Simulation summary

Compound; Space group; Method; Result
monoclinic SrCO3; C2/m; HSE06; calculated band gap 6.20 eV
Zr2N2Se; P-3m1; r2SCAN; "electron mass (in the ab plane) 0.35 m_e; electron mass (along c) 0.76 m_e"